DFT results

- Cd2HgSTe2 [Cm]: DFT (r2SCAN) me* 0.06 m_e
- InRbBr3 [Imm2, orthorhombic]: DFT (r2SCAN) me* 1.19 m_e
- Bi3SbTe4I4 [P3m1]: rVV10 me* 0.35 m_e
- InAsO3 [R3m, rhombohedral]: DFT (r2SCAN) me* 0.48 m_e